First-principles data

Q: What does PW91 give for a sheet of ZrAsBr (space group P3m1) (2 layers) (remark: doubtful)?
A: The hole effective mass m_h* harmonically averaged over directions is 0.885 m_0.

Task: estimate the GGA-PBEsol result for monoclinic ordered Sc₀.₇₅In₀.₂₅N (space group C2/m, monoclinic).
Answer: hole effective mass m_h* harmonically averaged over directions 0.420 m_0

Q: What does LDA give for rhombohedral Sc₂YInO₆ (scandium yttrium indium oxide) (space group R3, rhombohedral) (remark: doubtful)?
A: The hole effective mass m_h* harmonically averaged over directions is 2.638 m_0.

Task: estimate the GGA-PBEsol result for ScAlB2N4 (space group Pm).
Answer: hole effective mass m_h* harmonically averaged over directions 1.254 m_0 and highest phonon frequency at q = 0 for the cell used in the calculation 1061 cm-1

Task: estimate the rev-vdW-DF2 result for an atomically thin sheet of rhombohedral tungsten disulfide (1-layer-thick film).
Answer: hole effective mass m_h* harmonically averaged over directions 0.425 m_0

Q: What does GGA-PBEsol give for Zn2HfSnO6 (space group R3) (remark: doubtful)?
A: The hole effective mass m_h* harmonically averaged over directions is 3.703 m_0.

Task: estimate the LDA result for monoclinic ordered As₂S₁.₅Se₁.₅ (space group Cm, monoclinic).
Answer: hole effective mass m_h* harmonically averaged over directions 0.349 m_0

Q: What does GGA-PBE give for NaLiAg8Cl10 (space group P-1) (remark: doubtful)?
A: The hole effective mass m_h* harmonically averaged over directions is 1.343 m_0.

Task: estimate the vdW-DF-cx result for a sheet of Ge2SeTe (space group P21/m) (1 layer).
Answer: hole effective mass m_h* harmonically averaged over directions 0.114 m_0

Task: estimate the SCAN result for orthorhombic CsKAg₂TiTe₄ (space group Pma2, orthorhombic).
Answer: hole effective mass m_h* harmonically averaged over directions 0.421 m_0

Q: What does GGA-PBE give for orthorhombic ScTaO₄ (scandium tantalate) (space group Cmc2₁, orthorhombic) (remark: doubtful)?
A: The hole effective mass m_h* harmonically averaged over directions is 1.471 m_0.

Q: What does rev-vdW-DF2 give for monoclinic ordered GaSc₁.₅Al₀.₅BN₄ (space group C2, monoclinic)?
A: The hole effective mass m_h* harmonically averaged over directions is 1.239 m_0.

Task: estimate the vdW-DF-cx result for monoclinic TiBr₂Cl₂ (space group P2, monoclinic) (remark: doubtful).
Answer: hole effective mass m_h* harmonically averaged over directions 1.545 m_0

Task: estimate the GGA-PBE result for tetragonal ScTi₂TaO₈ (scandium titanium tantalum oxide) (space group I4̄, tetragonal).
Answer: hole effective mass m_h* harmonically averaged over directions 1.810 m_0

Task: estimate the vdW-DF result for monoclinic HfSnGeSi₃N₈ (space group Pm, monoclinic) (remark: doubtful).
Answer: hole effective mass m_h* harmonically averaged over directions 1.452 m_0

Q: What does GGA-PBE give for rhombohedral LaYAl₂O₆ (lanthanum yttrium aluminum oxide) (space group R32, rhombohedral) (remark: doubtful)?
A: The hole effective mass m_h* harmonically averaged over directions is 1.004 m_0.

Task: estimate the r²SCAN result for orthorhombic Sb₂NbAsO₁₀ (space group Amm2, orthorhombic).
Answer: hole effective mass m_h* harmonically averaged over directions 1.820 m_0

Task: estimate the r²SCAN result for rhombohedral K₆NbSbSe₈ (space group R3, rhombohedral).
Answer: hole effective mass m_h* harmonically averaged over directions 1.396 m_0 and formation energy referenced to the R3c phases of K₃SbSe₄ and K₃NbSe₄ -3.035 meV/atom

Task: estimate the GGA-PBE result for trigonal Sn₂GeSeTe₂ (space group P3m1, trigonal).
Answer: hole effective mass m_h* harmonically averaged over directions 0.147 m_0, Voigt–Reuss–Hill shear modulus 19.91 GPa, VRH Young's modulus 49.51 GPa, stiffness matrix element C11 74.71 GPa and stiffness matrix element C12 18.94 GPa

Q: What does r²SCAN+rVV10+SOC give for an atomically thin sheet of monoclinic ordered Sn₀.₅Ge₀.₅F₂ (space group P2₁, monoclinic) (1-layer-thick film)?
A: The hole effective mass m_h* harmonically averaged over directions is 2.349 m_0.

Task: estimate the r²SCAN result for monoclinic SnHfGeSiO₈ (space group P2, monoclinic) (remark: doubtful).
Answer: hole effective mass m_h* harmonically averaged over directions 2.134 m_0

Q: What does GGA-PBEsol give for SnSi2Ge3 (space group I-4m2) (remark: doubtful: the gap is so narrow that the bands may be inverted)?
A: The hole effective mass m_h* harmonically averaged over directions is 0.077 m_0.

Task: estimate the rev-vdW-DF2 result for tetragonal ordered Mo₀.₇₅W₀.₂₅S₃ (space group P4, tetragonal).
Answer: hole effective mass m_h* harmonically averaged over directions 0.912 m_0

Q: What does rVV10 give for rhombohedral GeSb₂SeTe₃ (space group R3m, rhombohedral) (remark: doubtful: the gap is so narrow that the bands may be inverted)?
A: The hole effective mass m_h* harmonically averaged over directions is 0.275 m_0.

Task: estimate the r²SCAN result for hexagonal PbMg₂S₃O₁₂ (space group P6₃/m, hexagonal).
Answer: hole effective mass m_h* harmonically averaged over directions 2.539 m_0

Q: What does LDA give for an atomically thin sheet of hexagonal BN (boron nitride) (space group P6̄m2, hexagonal) (N = 4 layers)?
A: The hole effective mass m_h* harmonically averaged over directions is 0.890 m_0.

Task: estimate the GGA-PBEsol result for tetragonal ordered In₀.₂Ga₀.₄Al₀.₄As (space group I4̄m2, tetragonal).
Answer: hole effective mass m_h* harmonically averaged over directions 0.117 m_0, Voigt–Reuss–Hill shear modulus 37.38 GPa, VRH Young's modulus 94.66 GPa, stiffness matrix element C11 124.8 GPa and stiffness matrix element C12 26.96 GPa

Task: estimate the GGA-PBE result for an atomically thin sheet of ordered HgSbSe₂.₅S₀.₅.
Answer: hole effective mass m_h* harmonically averaged over directions 0.246 m_0

Q: What does GGA-PBEsol give for orthorhombic ordered Sc₀.₅In₀.₂₅Al₀.₂₅N (space group Pmm2, orthorhombic)?
A: The hole effective mass m_h* harmonically averaged over directions is 0.577 m_0.

Q: What does GGA-PBEsol give for tetragonal ordered PbMo₀.₅W₀.₅O₄ (space group I4̄, tetragonal)?
A: The hole effective mass m_h* harmonically averaged over directions is 1.366 m_0, the highest phonon frequency at q = 0 for the cell used in the calculation is 896.0 cm-1 and the formation energy referenced to the I41/a phases of PbWO₄ and PbMoO₄ is 0.193 meV/atom.

Q: What does GGA-PBEsol give for monoclinic ordered Cs₀.₇₅Rb₀.₂₅O (space group C2, monoclinic)?
A: The hole effective mass m_h* harmonically averaged over directions is 1.659 m_0, the highest phonon frequency at q = 0 for the cell used in the calculation is 836.4 cm-1 and the formation energy referenced to the Immm phases of CsO and RbO is 3.933 meV/atom.

Q: What does GGA-PBEsol give for rhombohedral La₂YH₆F₃ (space group R3̄m, rhombohedral) (remark: doubtful)?
A: The hole effective mass m_h* harmonically averaged over directions is 0.283 m_0.